MoO(H2O)(NH) adsorbed on Mo/N-terminated β-Mo2N(001)
functional: rev-vdW-DF2
net adsorbate charge (Bader partitioning of the electron density): -0.77 e
ΔΦ$_{ads}$ at an area of 1.08 nm² per adsorbate: -0.53 eV
wavenumber of the stiffest harmonic adsorbate mode: 3694 1/cm

Ni in place of one Sc atom 0.2 Å below the Al/Sc-terminated Al3Sc(111) surface
functional: rev-vdW-DF2
remark: this method missed its lab check on pure metals
E$_{sub}$ (Ni replacing Sc, vs. solid Sc and FM solid Ni): 1.40 eV
impurity segregation energy, E(this site) − E(same site type 4.9 Å deep): -0.53 eV

reaction of adsorbed cyclo[C(CHCH$_3$)CHCHCHCHCH] with adsorbed O to adsorbed cyclo[C(CHCH$_2$)CHCHCHCHCH] and OH on Ru(10-11)
functional: optB88-vdW//rev-vdW-DF2
remark: the same calculation in rev-vdW-DF2 missed its lab check
activation energy E$_a$ (reference: reactants adsorbed separately): 1.33 eV

wurtzite Al$_{0.75}$Sc$_{0.25}$N:Zn (18.8% of cation sites) with compensating N vacancies (6.25% of N sites), stress-free, one quasi-random Al27Sc12Zn9N45 cell, uniform polarization reversal through the layered hexagonal structure
functional: LDA
remark: not checked against measurements
ferroelectric switching barrier: 40.3 meV per formula unit
energy of the switched state relative to the initial state, with the dopant sites unchanged: -5.7 meV per formula unit

silver interstitial near the heterointerface of an amorphous HfO$_2$ film on amorphous In$_3$GaZn$_2$O$_8$, 0.5 Å into the amorphous In3GaZn2O8 from interface 2, bonded to 4 O at charge +3, bonded to 3 O + 1 Zn at charge +1
functional: HSE06
remark: one site in one model; the glass itself may hold the carrier; includes a wider rearrangement of the stack; this method missed its lab check; includes rebonding
Franck–Condon (vertical) transition level from charge +3 to +2, above E$_v$ of a-In$_3$GaZn$_2$O$_8$: 2.14 eV
Franck-Condon relaxation energy in charge state +2 after the vertical transition from +3: 1.40 eV
mass-weighted displacement ΔQ between charge states +3 and +2: 5.0 amu^½ Å

the gas-phase reaction Ru(acac)3 → Ru(acac)2(CH3) + CH3C(O)CHCO, acac: acetylacetonate
functional: transition-state theory on ωB97M(2)//ωB97M-V with Lindemann falloff
remark: the same calculation in ωB97M-V missed its lab check on main-group rates; the saddle lies below the separated products; a bond opens before this saddle, over an unknown barrier
decadic logarithm of the maximum rate coefficient in s⁻¹ at 300 °C in 100 Pa of N$_2$: -7.7

Ti (No. 194), randomly distributed N interstitials, 12.0 per 100 lattice sites
functional: PBEsol
rms displacement u$_{rms}$ of atoms from their lattice sites: 0.04 Å
largest principal strain against the perfect crystal at equal volume (in any cell, uncertain by up to 2 points): 0.4 %
average interstitial–Ti coordination number: 6

CdCl2-type CoCl$_2$ (No. 166)
functional: RPBE//rev-vdW-DF2
remark: not checked against measurements; open d shells are described poorly without a U
Δ$_f$H at T = 298 K, harmonic, referenced to Co(s) + Cl$_2$(g) at p(Cl$_2$) = 1 bar: -0.539 eV per atom

beta-Si$_3$N$_4$, Sb$_\text{N}$, charge -3, spin 1/2, on the N site with 3 Si at a mean 1.74 Å, about C1 symmetry, nucleus: Si with 3 N at 1.78 to 1.84 Å and 1 Sb at 2.49 Å, 2.49 Å from the atom with the most spin
functional: DD-PBE0 on HSE06 geometries
remark: this charge is never the stable one
spin density integrated over the atom's Voronoi cell: 0.150 electrons

Mo(110) surface carrying 1.2 adsorbed hydrogen atoms per nm², with no termination before adsorption, 0.84 nm² cell
functional: r²SCAN+rVV10
remark: from a provisional projection
initial mean ICOHP of intact Mo–Mo backbonds, surface Mo later bonded to 1 added H: -2.27 eV
post-modification mean ICOHP of surviving Mo-Mo back bonds at surface Mo bonded to 1 added H: -2.16 eV

CuS$_2$ (No. 58), r2SCAN structure, axes c < a < b
functional: HSE06
product of bulk resistivity and electron mean free path for current along a, with constant mean free path: 9.63 ×10⁻¹⁶ Ω m²
ρλ along the b axis at constant λ: 14.9 ×10⁻¹⁶ Ω m²
ρ₀λ product along c (constant mean free path approximation): 13.3 ×10⁻¹⁶ Ω m²
product of bulk resistivity and electron mean free path ρ$_{0λ}$ (constant λ, conductivity averaged over directions): 12.2 ×10⁻¹⁶ Ω m²

the gas-phase dissociative electron attachment e⁻ + AsH2(NMe2) → AsH(NMe2) + H⁻
functional: ωB97M-V//ωB97X-D3(BJ)
remark: not checked against measurements
0 K thermochemical threshold energy: 2.08 eV

SiF$_2$I* → SiF$_2$* + I* step on the Si-terminated IrSi(011) slab (axes b < a < c)
functional: RPBE//rev-vdW-DF2
reaction barrier measured from the adsorbed reactant: 0.08 eV

extra Tl atom in organosilicate glass (SiCOH), CH$_2$ bridge fraction 25%, charge 0, mean over cells' lowest sites
functional: r2SCAN
remark: this method missed its lab check; the glass is a bond-switching model
distance from Tl to its nearest neighbor: 3.02 Å

amorphous SiO2 with 4.1 OH per nm², reaction O-H* + MoOCl4 → O-MoOCl3* + HCl, 1.45 nm² cell, gas at 10 Pa
functional: transition-state theory on ωB97M-V//r²SCAN+rVV10
remark: r2SCAN+rVV10 missed its lab check on sticking probabilities; one patch of a glass that a learned potential made; the slab has a lower form
log10(net TOF / s⁻¹) at 150 °C, without competing reactions: 3.3
log10(net TOF / s⁻¹) at 250 °C, without competing reactions: 2.4
log10(net TOF / s⁻¹) at 350 °C, without competing reactions: 1.9
log10(net TOF / s⁻¹) at 450 °C, without competing reactions: 1.5

Pt$_2$B (No. 194), r2SCAN structure
functional: r2SCAN
remark: the lattice has imaginary phonons at 295 K in one or more functionals
product of bulk resistivity and electron mean free path for current along a, with constant mean free path: 8.18 ×10⁻¹⁶ Ω m²
ρ₀λ product along c (constant mean free path approximation): 9.94 ×10⁻¹⁶ Ω m²
product of bulk resistivity and electron mean free path ρ$_{0λ}$ (constant λ, conductivity averaged over directions): 8.70 ×10⁻¹⁶ Ω m²